Computed values

Calculations on an ordered monolayer of the phosphonic acid C12H27O3P (R-PO(OH)2 → RPO3H* + ½ H2, R = dodecyl) on bare W(110) substrate (4.72 molecules per nm², 1 per cell) with r²SCAN+rVV10 on rev-vdW-DF2 geometries (remark: not checked against measurements) yield a monolayer formation energy per molecule from the uncoated substrate and the vapor (negative values favorable) of -4.05 eV and a Φ_bare of 5.02 eV.